First-principles data

r2SCAN+rVV10 run on β-Si3N4(0001) with NH2 and NH coverages of 6.0 and 6.0 nm⁻², band of the symmetric C-H stretch of CH2 bonded to two C (mixed with the C-H stretch of CH2 bonded to two C; one mode per cell) at the reacting site after the step Ru(chd)(CO)3 → Ru(chd)(CO)2* + CO (chd = 1,3-cyclohexadiene), 1.5 nm² per periodic cell (remark: not checked against measurements; the product may have lower forms) finished: surface-normal component of the infrared intensity per cell = 0.5 km/mol
r2SCAN+rVV10 run on hydroxylated α-cristobalite SiO2(101) (single silanols, 4.9 OH/nm²), band of the O-H stretch of weakly hydrogen-bonded OH bonded to Si (the lower in wavenumber of 2 such; one mode per cell) at the reacting site after the step O-SiMe3* + ZnEt2 → O-ZnEt* + SiMe3Et (earlier: SiMe3(NMe2) binds at O-H and loses NMe2 as HNMe2), 1.6 nm² per periodic cell (remark: not checked against measurements; the product may have lower forms) finished: surface-normal component of the infrared intensity per cell = 0.1 km/mol
rev-vdW-DF2 run on clean Mo(110), band of the Si-H stretch of SiH bonded to four Mo (one mode per cell) at the reacting site before the step SiH2* → SiH* + H* (earlier: SiH4 dissociates at its bond to H, then the fragment gives H to the face), 1.1 nm² per periodic cell (remark: not checked against measurements) finished: surface-normal component of the infrared intensity per cell = 34 km/mol
r2SCAN+rVV10 run on otherwise H-terminated Si(001)-2×1, band of the rock of BH2 bonded to Ge and Si (mixed with the twist of BH2 bonded to Ge and Si; one mode per cell) at the reacting site after the step B2H6(g) → BH3* + BH3(g) (at the two atoms of one dimer (bare Si and bare Ge)), 2.4 nm² per periodic cell (remark: not checked against measurements; the product may have lower forms) finished: surface-normal component of the infrared intensity per cell = 0.0 km/mol
GGA-PBEsol run on amorphous Al2O3 with 7.2 OH per nm², band of the bend of OH bonded to two Al (the 4th highest in wavenumber of 4 such; one mode per cell) at the reacting site after the step O-H* + HfCl4 → O-HfCl3* + HCl, 1.1 nm² cell (remark: not checked against measurements; one small patch, and a learned potential made the glass; other bonds also changed, which the equation doesn't show; the product may have lower forms) finished: surface-normal component of the infrared intensity per cell = 3.0 km/mol
GGA-PBEsol run on hydroxylated m-ZrO2(001) surface at a bridging OH coverage of 7.5 nm⁻², band of the rock of CH3 bonded to Si (mixed with the antisymmetric Si-C stretch of CH3 bonded to Si; the 2nd highest in wavenumber of 3 such; 2 modes per cell) at the reacting site after the step O-H* + SiMe3(NMe2) → O-SiMe3* + HNMe2, 1.1 nm² per periodic cell (remark: not checked against measurements; the product may have lower forms) finished: surface-normal component of the infrared intensity per cell = 11 km/mol
GGA-PBEsol run on hydroxylated m-HfO2(001) surface at a bridging OH coverage of 7.6 nm⁻², band of the bend of OH bonded to two Hf (the highest in wavenumber of 5 such; one mode per cell) at the reacting site after the step O-H* + (O)2HfCl2* → (O)3HfCl* + HCl (earlier: HfCl4 binds at O-H and loses Cl as HCl, then the grafted group loses Cl as HCl to another O-H; one surface proton had also moved), 1.1 nm² per periodic cell (remark: not checked against measurements; the product may have lower forms) finished: surface-normal component of the infrared intensity per cell = 0.0 km/mol
rev-vdW-DF2 run on clean Si0.25Ge0.75(001)-2×1, band of the antisymmetric As-H stretch of AsH2 bonded to Si (one mode per cell) at the reacting site after the step AsH3(g) → AsH2* + H* (at the two atoms of one dimer (bare Si and bare Si)), 2.5 nm² cell (remark: not checked against measurements; the product may have lower forms) finished: surface-normal component of the infrared intensity per cell = 3.5 km/mol
r2SCAN+rVV10 run on clean Ru(0001), band of the skeletal bend at C bonded to O and Ru (mixed with the skeletal bend at Ru bonded to C and 9 Ru; 2 modes per cell) at the reacting site before the step W(CO)5* → W(CO)4* + CO* (earlier: W(CO)6 dissociates at its bond to CO), 1.0 nm² per periodic cell (remark: not checked against measurements) finished: surface-normal component of the infrared intensity per cell = 0.3 km/mol
GGA-PBEsol run on a-InGaZnO4 with 6.9 surface OH sites per nm², band of the antisymmetric Sn-C stretch of CH3 bonded to Sn (2 modes per cell) at the reacting site before the step O-SnMe3* + H2O → O-SnMe2(OH)* + CH4 (earlier: SnMe4 binds at O-H and loses Me as CH4), 1.2 nm² per periodic cell (remark: not checked against measurements; one small patch, and a learned potential made the glass; rough, from few k-points) finished: IR intensity per cell summed over both in-plane directions = 120 km/mol